Formula & Symmetry & System & Functional & Remark & Result \\
\hline
O vacancy near the o-Hf$_{0.5}$Zr$_{0.5}$O$_2$(100)/a-Al$_2$O$_3$ interface & - & d = 4.6 Å from interface 2 into the orthorhombic Hf$_{0.5}$Zr$_{0.5}$O$_2$ layer, nearest neighbours 1 Hf, 2 Zr & hybrid DFT (HSE06) & one site in one model & net spin polarization N↑ − N↓ in charge state +2 0.00 μB; closest Hf···Zr approach across the vacancy at charge state +2 3.83 Å \\
layer of atomic H on the Si/Ti-terminated C54-TiSi2(131) surface & - & axes a < b < c, 9.5 H atoms/nm² & rev-vdW-DF2 & this method missed its lab check on pure metals & ΔE$_{ads}$ per H atom referenced to ½ H$_2$(g), exothermic negative -0.21 eV \\
monoclinic HfO$_2$ & - & Zr$_{Hf}$–S$_{O}$ pair, charge +2, on the O site with 3 Hf at 2.04 to 2.14 Å, atom: Zr with 6 O at 2.03 to 2.28 Å and 1 S at 2.50 Å, part of the defect & PBEsol ΔSCF on r²SCAN geometries & such values missed their lab check, which had only other elements & Zr 3d binding energy minus that of zirconium substituting for hafnium in charge state 0 0.27 eV \\
Li-Zr co-doped wurtzite GaN with 8.33% Li and 16.7% Zr on the cation sites & - & fully relaxed, one Ga$_{36}$Zr$_8$Li$_4$N$_{48}$ SQS, uniform switching through the layered hexagonal (P6_3/mmc) structure & DFT (r2SCAN) & the same calculation in r2SCAN+rVV10 missed its lab check; real films switch at far lower fields & forward intrinsic coercive field (maximum-slope estimate from the switching path) 22.8 MV/cm; backward-switching intrinsic E$_c$, from the steepest gradient of the energy–polarization path 24.7 MV/cm \\
the reaction N2H4* → NH2NH* + H* on Ir(111) precovered with 1.9 hfac per nm² & - & 1.61 nm² cell, hfac: hexafluoroacetylacetonate & RPBE//rev-vdW-DF2 & the barrier may be too high, as the path starts above the reactants' lowest state; any barrier to entering the layer is left out & transition-state energy referenced to the vapor-phase reactant 0.09 eV \\
diffusion of the pair of substitutional P and a vacancy on Si sites along the (114)[1-10] symmetric tilt grain boundary in C11b MoSi2 & - & - & DFT (PBEsol) & not checked against measurements & barrier height for diffusive migration along [1-10] 1.74 eV; barrier height for diffusive migration along [22-1] 2.77 eV; migration barrier along the easiest direction, referenced to bulk 0.91 eV; migration barrier in the easiest direction minus the bulk's, plus the segregation energy -1.18 eV \\
(101) surface of α-cristobalite SiO$_2$ with 4.9 Q³ silanols per nm² & - & reaction Mg-O-H* + LaCp3 → Mg-O-La(C5H5)2* + CpH (next cycle's ligand exchange; following O-H* + MgCp2 → O-Mg(C5H5)* + CpH and then O-Mg(C5H5)* + H2O → O-Mg(OH)* + CpH; the grafted Mg is bonded to two O and one OH of the surface), calculated in a cell of 1.63 square nanometers & transition-state theory on HSE06-D3(BJ)//r²SCAN+rVV10 & r2SCAN+rVV10 missed its lab check on barriers; the reference surface relaxed to a lower form; the starting fragment isn't quite the equation's & log10 of the rate constant (s⁻¹) for reaction from the adsorbed state at 100 °C 6.9; log10 of the rate constant (s⁻¹) for reaction from the adsorbed state at 200 °C 8.2; log10 of the rate constant (s⁻¹) for reaction from the adsorbed state at 300 °C 9.0; log10 of the rate constant (s⁻¹) for reaction from the adsorbed state at 400 °C 9.5 \\
rhombohedral Bi$_2$Se$_3$ & R-3m & P$_{Se}$ center, Wyckoff position 6c, coordinated by 3 Bi at an average distance of 2.85 Å & r²SCAN+rVV10 & - & nearest-neighbour distance d$_{NN}$ of P (neighbour: Se), charge +5 2.26 Å; magnitude of the P displacement from its lattice site for defect charge +5 2.28 Å \\
elementary step SiCl$_2$CH$_2$CHCH$_2$* → CH$_2$CHCH$_2$* + SiCl$_2$* over (Ni,Si)-terminated NiSi(010) indexed with b < a < c & - & - & optB88-vdW//rev-vdW-DF2 & the same calculation in rev-vdW-DF2 missed its lab check; the saddle has no imaginary mode on a rigid slab & activation energy from the adsorbed reactant 1.19 eV \\
uncovered (110) face of molybdenum & - & band of the symmetric C-H stretch of CH3 bonded to three Mo (one mode per cell) at the reacting site after the step GaMe3 → GaMe2* + Me*, cell covering 1.1 square nanometres & DFT (PBEsol) & such values missed their lab check in r2SCAN+rVV10; the product may have lower forms & harm. freq. 2625 1/cm \\
an O vacancy with 2 N in place of 2 O beside it near the interface of amorphous ZrO2 on amorphous Al2O3 & - & 0.1 Å into the amorphous Al2O3 from interface 1 & hybrid DFT (HSE06) & one site in one model; a metastable level; involves a charge at which two N have bonded as N2 or its anion; a nearby site is lower; a lower state of another sort isn't counted; includes a wider rearrangement of the stack; an unsure charge correction; this method missed its lab check & E(+6/+5) − E$_V$, with E$_V$ of amorphous ZrO$_2$ 2.21 eV \\
AlH(CH$_3$)$_2$(g) + CH$_3$CH(CH$_3$)OH(g) → AlH(CH$_3$CH(CH$_3$)O)(CH$_3$)(g) + CH$_4$(g) & - & - & transition-state theory with Eckart tunneling on r²SCAN-D4//ωB97X-D3(BJ) & the same calculation in ωB97M-V missed its lab check on rates; overstated, as the saddle lies below the reactants & log10(k$_∞$/cm³ molecule⁻¹ s⁻¹) at 100 °C -10.1; log10(k$_∞$/cm³ molecule⁻¹ s⁻¹) at 200 °C -11.1; log10(k$_∞$/cm³ molecule⁻¹ s⁻¹) at 300 °C -11.8; log10(k$_∞$/cm³ molecule⁻¹ s⁻¹) at 400 °C -12.3 \\
beta-Si3N4 & P63/m & Hf on Si's site next to O on N's site, charge 0, spin 1/2, on the N site with 3 Si at a mean 1.73 Å, about Cs symmetry, nucleus: N with 3 Si at 1.73 to 1.75 Å, 3.21 Å from the atom with the most spin & DD-PBE0 on HSE06 geometries & this charge is never the stable one & ¹⁴N Fermi contact hyperfine constant 20.1 MHz; ¹⁴N anisotropic hyperfine constant b (A∥ = a + 2b) 1.21 MHz; ¹⁴N NQCC -2.19 MHz; Voronoi atomic spin population ρ 0.044 electrons \\
amorphous Ga-Zn-O with Ga:Zn = 1:1 & - & Ga atom (bonded to 5 O; to 4 O without the defect; 3.43 Å from the defect) at interstitial H (charge -1; as H on metal; nearest metals Ga at 1.6 Å, Ga at 2.5 Å, Zn at 2.7 Å, Ga at 2.8 Å and Zn at 3.0 Å) & DFT (r2SCAN) & such values missed their lab check; a learned potential made the glass; usually not the lowest form at this charge; includes a lasting rearrangement of the glass & nuclear quadrupole coupling constant C_Q of ⁷¹Ga -21.3 MHz; electric field gradient asymmetry parameter 0.88 \\
the aqueous cleavage of the Si-N bond of Si(CH3)3-NHSiH3 (a cluster model of SiCN) by water (helped by NH3) & - & 3 further explicit waters, etchant at 1 mol/L, associative path & ωB97M-V/SMD//B3LYP-D4 & this method missed its lab check; ωB97M-V's Si-N barriers are far below those from measured etch rates & Gibbs energy of activation at 25 °C taken as the largest increase from the reactants or any preceding minimum 116.9 kJ mol⁻¹; decadic logarithm of the Eyring–Polanyi rate per bond in s⁻¹ at 25 °C with etchant at 1 mol dm⁻³ -7.7; log k$_2$ (Eyring, per bond, k$_2$ in M⁻¹ s⁻¹, 25 °C, infinite dilution) -7.7 \\
the aqueous cleavage of the Si-P bond of SiH2(OH)-PH2 (a cluster model of phosphorus-doped silicon) by water (helped by H3PO4) & - & 3 further explicit waters, etchant at 1 mol/L, associative path & LC-ωPBE-D3(BJ)/SMD//B3LYP-D4 & this method missed its lab check & Gibbs free energy of the reactant complex relative to the separated reactants at 25 °C 17.2 kJ mol⁻¹; G(TS1) − G(separated reactants), 2 H transfers, 25 °C 65.6 kJ mol⁻¹; ΔG(IM1) vs. separated reactants (bond intact, 25 °C) 47.4 kJ mol⁻¹; relative free energy of TS2 at 25 °C (Si-O bond formation, separated reactants taken as zero) 60.7 kJ mol⁻¹; Gibbs free energy change from the separated reactants to the second intermediate, an adduct, at 25 °C 32.3 kJ mol⁻¹; ΔG(separated reactants → product complex) at 25 °C -42.9 kJ mol⁻¹ \\